Simulation summary

Within HSE06-D3//r²SCAN+rVV10, NH3 on the unhydroxylated, clean rutile TiO2(110) slab (coverage 0.87 per nm², intact) (remark: depends on the slab's thickness) is found to have a ΔE_ads (negative means binding) of -1.43 eV. the gas-phase reaction SiH2Me2 + NH3 → SiH2Me(NH2) + CH4 was studied in ωB97M-V//PBE0-D3(BJ), where its ΔH_298K for the reaction equals -51.5 kJ mol⁻¹, its ΔrG (298 K, 1 bar) equals -53 kJ mol⁻¹, its ΔrG (500 K, 1 bar) equals -54 kJ mol⁻¹ and its ΔrG (700 K, 1 bar) equals -54 kJ mol⁻¹.